Relaxed structures from a DFT study of Al(C2H5)2F adsorbed on Al-terminated NiAl(100)

They can include metastable forms and reference structures, such as a clean host or a free molecule. Learned potentials proposed many of the starting structures, and made any amorphous part.

A slab (Al49C4FH10Ni36), relaxed in rev-vdW-DF2 with the first 48 atoms held:
100
Lattice="10.3862 0 0 -3.9947 9.5872 0 0 0 27.5" pbc="T T F"
Al 1.997 0.4 6
Al 5.992 1.198 6
Al -0.399 1.997 6
Al 3.595 2.796 6
Al 7.59 3.595 6
Al 1.198 4.394 6
Al 5.193 5.193 6
Al -1.198 5.992 6
Al 2.796 6.791 6
Al 6.791 7.59 6
Al 0.399 8.389 6
Al 4.394 9.188 6
Ni 0 0 7.44
Ni 3.995 0.799 7.44
Ni 7.989 1.598 7.44
Ni 1.598 2.397 7.44
Ni 5.593 3.196 7.44
Ni -0.799 3.995 7.44
Ni 3.196 4.794 7.44
Ni 7.19 5.593 7.44
Ni 0.799 6.392 7.44
Ni 4.794 7.19 7.44
Ni -1.598 7.989 7.44
Ni 2.397 8.788 7.44
Al 1.997 0.4 8.881
Al 5.992 1.198 8.881
Al -0.399 1.997 8.881
Al 3.595 2.796 8.881
Al 7.59 3.595 8.881
Al 1.198 4.394 8.881
Al 5.193 5.193 8.881
Al -1.198 5.992 8.881
Al 2.796 6.791 8.881
Al 6.791 7.59 8.881
Al 0.399 8.389 8.881
Al 4.394 9.188 8.881
Ni 0 0 10.321
Ni 3.995 0.799 10.321
Ni 7.989 1.598 10.321
Ni 1.598 2.397 10.321
Ni 5.593 3.196 10.321
Ni -0.799 3.995 10.321
Ni 3.196 4.794 10.321
Ni 7.19 5.593 10.321
Ni 0.799 6.392 10.321
Ni 4.794 7.19 10.321
Ni -1.598 7.989 10.321
Ni 2.397 8.788 10.321
Al 3.616 2.796 11.745
Al 0.39 8.377 11.748
Al 1.992 0.369 11.757
Al 6.013 1.217 11.765
Al -0.408 2.008 11.794
Al 7.609 3.587 11.776
Al 1.168 4.383 11.765
Al 5.207 5.196 11.774
Al -1.201 5.986 11.784
Al 2.774 6.796 11.757
Al 6.793 7.591 11.796
Al 4.4 9.217 11.772
Ni 3.173 4.781 13.15
Ni 4.001 0.806 13.181
Ni 1.656 2.344 13.174
Ni 7.211 5.575 13.228
Ni 4.778 7.203 13.175
Ni 2.396 8.811 13.183
Ni 5.629 3.229 13.256
Ni 0.757 6.368 13.271
Ni -1.615 7.938 13.29
Ni 6.391 9.586 13.268
Ni 8.004 1.622 13.359
Ni -0.844 4.064 13.373
Al 0.423 8.421 14.525
Al 2.013 0.375 14.584
Al 5.964 1.186 14.597
Al -0.332 2.021 14.612
Al 3.614 2.786 14.589
Al 1.256 4.342 14.571
Al 5.039 5.221 14.644
Al 2.769 6.798 14.581
Al 4.387 9.149 14.627
Al 7.556 3.611 14.678
Al 6.744 7.555 14.747
Al -1.185 6.061 14.834
F 7.374 4.026 16.447
Al 6.416 5.682 16.743
C -0.741 6.089 16.825
H 0.236 5.564 16.87
H 0.196 8.068 17.026
H -1.411 5.45 17.422
H -1.533 8.048 17.421
C -0.605 7.455 17.494
H -0.335 7.378 18.561
C 6.391 5.864 18.709
H 5.477 6.431 18.96
H 7.233 6.503 19.026
H 5.572 3.877 19.172
H 7.338 3.958 19.249
C 6.417 4.523 19.46
H 6.362 4.664 20.551

A slab (Al49C4FH10Ni36), relaxed in rev-vdW-DF2 with the first 48 atoms held:
100
Lattice="10.3862 0 0 -3.9947 9.5872 0 0 0 27.5" pbc="T T F"
Al 1.997 0.4 6
Al 5.992 1.198 6
Al -0.399 1.997 6
Al 3.595 2.796 6
Al 7.59 3.595 6
Al 1.198 4.394 6
Al 5.193 5.193 6
Al -1.198 5.992 6
Al 2.796 6.791 6
Al 6.791 7.59 6
Al 0.399 8.389 6
Al 4.394 9.188 6
Ni 0 0 7.44
Ni 3.995 0.799 7.44
Ni 7.989 1.598 7.44
Ni 1.598 2.397 7.44
Ni 5.593 3.196 7.44
Ni -0.799 3.995 7.44
Ni 3.196 4.794 7.44
Ni 7.19 5.593 7.44
Ni 0.799 6.392 7.44
Ni 4.794 7.19 7.44
Ni -1.598 7.989 7.44
Ni 2.397 8.788 7.44
Al 1.997 0.4 8.881
Al 5.992 1.198 8.881
Al -0.399 1.997 8.881
Al 3.595 2.796 8.881
Al 7.59 3.595 8.881
Al 1.198 4.394 8.881
Al 5.193 5.193 8.881
Al -1.198 5.992 8.881
Al 2.796 6.791 8.881
Al 6.791 7.59 8.881
Al 0.399 8.389 8.881
Al 4.394 9.188 8.881
Ni 0 0 10.321
Ni 3.995 0.799 10.321
Ni 7.989 1.598 10.321
Ni 1.598 2.397 10.321
Ni 5.593 3.196 10.321
Ni -0.799 3.995 10.321
Ni 3.196 4.794 10.321
Ni 7.19 5.593 10.321
Ni 0.799 6.392 10.321
Ni 4.794 7.19 10.321
Ni -1.598 7.989 10.321
Ni 2.397 8.788 10.321
Al -1.194 5.991 11.739
Al 6.778 7.575 11.738
Al 2.016 0.414 11.768
Al 5.988 1.189 11.779
Al -0.387 1.978 11.77
Al 3.595 2.802 11.788
Al 7.584 3.572 11.77
Al 1.22 4.408 11.755
Al 5.178 5.181 11.778
Al 2.79 6.802 11.784
Al 0.401 8.428 11.781
Al 4.376 9.177 11.778
Ni 5.584 3.178 13.225
Ni -0.778 3.993 13.154
Ni 7.174 5.567 13.15
Ni 0.755 6.46 13.228
Ni 4.806 7.144 13.243
Ni -1.631 7.965 13.164
Ni 6.408 9.515 13.186
Ni 7.978 1.596 13.282
Ni 1.642 2.417 13.282
Ni 3.234 4.788 13.305
Ni 2.374 8.822 13.344
Ni 4.005 0.906 13.371
Al 1.15 4.446 14.522
Al 1.966 0.349 14.569
Al -0.368 1.967 14.579
Al 7.725 3.662 14.645
Al -1.229 6.002 14.584
Al 2.791 6.792 14.6
Al 6.801 7.525 14.613
Al 0.327 8.415 14.613
Al 4.445 9.16 14.591
Al 6.025 1.234 14.676
Al 3.551 2.872 14.838
Al 5.257 5.165 14.756
F 6.023 1.678 16.448
C 3.128 2.712 16.828
Al 6.278 3.575 16.751
H 2.447 1.836 16.875
H 1.476 4.15 17.017
H 4 2.4 17.427
H 3.066 4.821 17.432
C 2.451 3.907 17.495
H 2.223 3.724 18.559
C 6.295 3.725 18.718
H 6.753 4.699 18.962
H 8.102 2.522 19.061
H 5.258 3.78 19.093
H 6.595 1.604 19.203
C 7.058 2.581 19.408
H 7.086 2.709 20.502

A slab (Al49C4FH10Ni36), relaxed in rev-vdW-DF2 with the first 48 atoms held:
100
Lattice="10.3862 0 0 -3.9947 9.5872 0 0 0 27.5" pbc="T T F"
Al 1.997 0.4 6
Al 5.992 1.198 6
Al -0.399 1.997 6
Al 3.595 2.796 6
Al 7.59 3.595 6
Al 1.198 4.394 6
Al 5.193 5.193 6
Al -1.198 5.992 6
Al 2.796 6.791 6
Al 6.791 7.59 6
Al 0.399 8.389 6
Al 4.394 9.188 6
Ni 0 0 7.44
Ni 3.995 0.799 7.44
Ni 7.989 1.598 7.44
Ni 1.598 2.397 7.44
Ni 5.593 3.196 7.44
Ni -0.799 3.995 7.44
Ni 3.196 4.794 7.44
Ni 7.19 5.593 7.44
Ni 0.799 6.392 7.44
Ni 4.794 7.19 7.44
Ni -1.598 7.989 7.44
Ni 2.397 8.788 7.44
Al 1.997 0.4 8.881
Al 5.992 1.198 8.881
Al -0.399 1.997 8.881
Al 3.595 2.796 8.881
Al 7.59 3.595 8.881
Al 1.198 4.394 8.881
Al 5.193 5.193 8.881
Al -1.198 5.992 8.881
Al 2.796 6.791 8.881
Al 6.791 7.59 8.881
Al 0.399 8.389 8.881
Al 4.394 9.188 8.881
Ni 0 0 10.321
Ni 3.995 0.799 10.321
Ni 7.989 1.598 10.321
Ni 1.598 2.397 10.321
Ni 5.593 3.196 10.321
Ni -0.799 3.995 10.321
Ni 3.196 4.794 10.321
Ni 7.19 5.593 10.321
Ni 0.799 6.392 10.321
Ni 4.794 7.19 10.321
Ni -1.598 7.989 10.321
Ni 2.397 8.788 10.321
Al 2.793 6.793 11.736
Al 0.388 8.4 11.74
Al 1.997 0.414 11.781
Al 6.002 1.214 11.78
Al -0.375 2.003 11.779
Al 3.596 2.795 11.787
Al 7.596 3.608 11.777
Al 1.172 4.372 11.775
Al 5.199 5.177 11.767
Al -1.212 5.969 11.769
Al 6.793 7.584 11.78
Al 4.404 9.199 11.762
Ni 2.372 8.786 13.147
Ni 8.037 1.638 13.211
Ni 3.147 4.825 13.174
Ni 0.795 6.405 13.172
Ni 4.778 7.179 13.187
Ni -1.575 7.983 13.173
Ni 4.033 0.81 13.268
Ni 5.642 3.173 13.298
Ni 7.17 5.561 13.325
Ni 6.371 9.584 13.311
Ni 1.626 2.388 13.356
Ni -0.843 3.972 13.374
Al 2.045 0.338 14.604
Al -0.361 1.971 14.646
Al 3.632 2.835 14.633
Al 1.206 4.446 14.606
Al 5.102 5.215 14.578
Al -1.176 6.044 14.582
Al 2.767 6.816 14.603
Al 6.786 7.581 14.628
Al 0.418 8.374 14.607
Al 4.317 9.133 14.588
Al 6.028 1.123 14.694
Al 7.551 3.589 14.734
F 9.605 1.802 16.424
H 6.88 4.581 16.539
Al 7.752 1.561 16.71
C 7.444 3.712 16.945
H -1.023 4.738 17.176
H 6.638 3.29 17.586
C 8.593 4.26 17.803
H 1.658 9.432 18.241
H -1.285 3.471 18.377
C 7.596 0.82 18.532
H 8.23 5.014 18.519
H 4.185 9.47 18.554
C 6.141 0.542 18.94
H 5.532 1.462 18.948
H 8.081 1.494 19.26
H 6.068 0.103 19.948

A slab (Al49C4FH10Ni36), relaxed in rev-vdW-DF2 with the first 48 atoms held:
100
Lattice="10.3862 0 0 -3.9947 9.5872 0 0 0 27.5" pbc="T T F"
Al 1.997 0.4 6
Al 5.992 1.198 6
Al -0.399 1.997 6
Al 3.595 2.796 6
Al 7.59 3.595 6
Al 1.198 4.394 6
Al 5.193 5.193 6
Al -1.198 5.992 6
Al 2.796 6.791 6
Al 6.791 7.59 6
Al 0.399 8.389 6
Al 4.394 9.188 6
Ni 0 0 7.44
Ni 3.995 0.799 7.44
Ni 7.989 1.598 7.44
Ni 1.598 2.397 7.44
Ni 5.593 3.196 7.44
Ni -0.799 3.995 7.44
Ni 3.196 4.794 7.44
Ni 7.19 5.593 7.44
Ni 0.799 6.392 7.44
Ni 4.794 7.19 7.44
Ni -1.598 7.989 7.44
Ni 2.397 8.788 7.44
Al 1.997 0.4 8.881
Al 5.992 1.198 8.881
Al -0.399 1.997 8.881
Al 3.595 2.796 8.881
Al 7.59 3.595 8.881
Al 1.198 4.394 8.881
Al 5.193 5.193 8.881
Al -1.198 5.992 8.881
Al 2.796 6.791 8.881
Al 6.791 7.59 8.881
Al 0.399 8.389 8.881
Al 4.394 9.188 8.881
Ni 0 0 10.321
Ni 3.995 0.799 10.321
Ni 7.989 1.598 10.321
Ni 1.598 2.397 10.321
Ni 5.593 3.196 10.321
Ni -0.799 3.995 10.321
Ni 3.196 4.794 10.321
Ni 7.19 5.593 10.321
Ni 0.799 6.392 10.321
Ni 4.794 7.19 10.321
Ni -1.598 7.989 10.321
Ni 2.397 8.788 10.321
Al 3.609 2.81 11.739
Al 1.194 4.395 11.738
Al 1.978 0.385 11.768
Al 6.01 1.207 11.779
Al -0.401 1.958 11.782
Al 7.597 3.584 11.784
Al 5.208 5.206 11.778
Al -1.219 5.979 11.756
Al 2.804 6.814 11.77
Al 6.79 7.586 11.789
Al 0.388 8.408 11.77
Al 4.397 9.198 11.78
Ni 3.211 4.818 13.149
Ni 3.977 0.868 13.187
Ni 1.63 2.422 13.164
Ni 5.581 3.24 13.241
Ni -0.756 3.928 13.226
Ni 0.781 6.392 13.153
Ni 4.802 7.213 13.227
Ni 8.011 1.567 13.347
Ni 7.158 5.6 13.3
Ni -1.642 7.971 13.279
Ni 2.408 8.788 13.287
Ni 6.38 9.48 13.377
Al -1.147 5.942 14.527
Al 2.028 0.451 14.569
Al 5.939 1.226 14.593
Al -0.328 1.974 14.613
Al 3.586 2.861 14.613
Al 7.595 3.598 14.601
Al 1.228 4.383 14.586
Al 2.663 6.72 14.645
Al 0.366 8.415 14.58
Al 5.132 5.22 14.744
Al 4.36 9.156 14.681
Al 6.837 7.51 14.841
F 4.356 8.716 16.463
Al 4.114 6.83 16.741
C -3.123 7.676 16.829
H -2.377 8.497 16.857
H -1.577 6.135 17.08
H 6.413 8.071 17.407
H 7.173 5.579 17.474
C -2.54 6.452 17.534
H 4.805 4.426 18.648
H -2.326 6.642 18.599
H 3.05 4.643 18.681
C 4.178 6.529 18.689
C 3.999 5.05 19.065
H 5.128 6.92 19.092
H 3.38 7.143 19.144
H 3.999 4.899 20.157

A slab (Al49C4FH10Ni36), relaxed in rev-vdW-DF2 with the first 48 atoms held:
100
Lattice="10.3862 0 0 -3.9947 9.5872 0 0 0 27.5" pbc="T T F"
Al 1.997 0.4 6
Al 5.992 1.198 6
Al -0.399 1.997 6
Al 3.595 2.796 6
Al 7.59 3.595 6
Al 1.198 4.394 6
Al 5.193 5.193 6
Al -1.198 5.992 6
Al 2.796 6.791 6
Al 6.791 7.59 6
Al 0.399 8.389 6
Al 4.394 9.188 6
Ni 0 0 7.44
Ni 3.995 0.799 7.44
Ni 7.989 1.598 7.44
Ni 1.598 2.397 7.44
Ni 5.593 3.196 7.44
Ni -0.799 3.995 7.44
Ni 3.196 4.794 7.44
Ni 7.19 5.593 7.44
Ni 0.799 6.392 7.44
Ni 4.794 7.19 7.44
Ni -1.598 7.989 7.44
Ni 2.397 8.788 7.44
Al 1.997 0.4 8.881
Al 5.992 1.198 8.881
Al -0.399 1.997 8.881
Al 3.595 2.796 8.881
Al 7.59 3.595 8.881
Al 1.198 4.394 8.881
Al 5.193 5.193 8.881
Al -1.198 5.992 8.881
Al 2.796 6.791 8.881
Al 6.791 7.59 8.881
Al 0.399 8.389 8.881
Al 4.394 9.188 8.881
Ni 0 0 10.321
Ni 3.995 0.799 10.321
Ni 7.989 1.598 10.321
Ni 1.598 2.397 10.321
Ni 5.593 3.196 10.321
Ni -0.799 3.995 10.321
Ni 3.196 4.794 10.321
Ni 7.19 5.593 10.321
Ni 0.799 6.392 10.321
Ni 4.794 7.19 10.321
Ni -1.598 7.989 10.321
Ni 2.397 8.788 10.321
Al 2.794 6.779 11.746
Al 2.003 0.418 11.757
Al 6.009 1.2 11.789
Al -0.394 2.017 11.774
Al 3.635 2.771 11.754
Al 7.595 3.603 11.808
Al 1.169 4.381 11.779
Al 5.213 5.182 11.79
Al -1.222 5.987 11.765
Al 6.782 7.57 11.756
Al 0.393 8.4 11.764
Al 4.377 9.215 11.767
Ni 3.183 4.735 13.114
Ni 0.809 6.389 13.167
Ni 4.755 7.206 13.162
Ni -1.642 8.019 13.177
Ni 2.381 8.717 13.243
Ni 6.388 9.585 13.178
Ni 4.001 0.785 13.293
Ni 8.047 1.661 13.319
Ni 1.677 2.427 13.25
Ni 5.644 3.217 13.338
Ni -0.834 4.027 13.333
Ni 7.175 5.563 13.355
Al 1.969 0.38 14.59
Al 6.031 1.136 14.569
Al -0.3 1.999 14.584
Al 3.65 2.778 14.619
Al -1.179 6.082 14.563
Al 2.796 6.725 14.639
Al 6.747 7.608 14.59
Al 0.378 8.357 14.619
Al 4.401 9.182 14.592
Al 1.174 4.455 14.71
Al 5.121 5.287 14.689
Al 7.587 3.603 14.862
F 3.537 3.062 16.416
Al 3.095 4.907 16.635
C 7.657 3.566 16.873
H 8.267 2.689 17.161
H 6.633 3.346 17.229
H -1.16 5.053 17.247
H 7.572 5.706 17.341
C 8.191 4.821 17.567
C 3.141 5.135 18.596
H 8.22 4.717 18.665
H 5.283 5.56 18.819
H 2.799 6.16 18.822
H 4.869 3.85 19.027
H 2.385 4.458 19.032
C 4.52 4.876 19.223
H 4.506 5.011 20.317
